GeI2LaY in R3m, nanosheet, number of layers: 2 by r²SCAN+rVV10 (remark: doubtful) → E_vac − E_CBM 4.30 eV
ClCsITl in P4mm, (110) facet, 6.8 Å slab by r2SCAN meta-GGA → E_vac − E_CBM 1.28 eV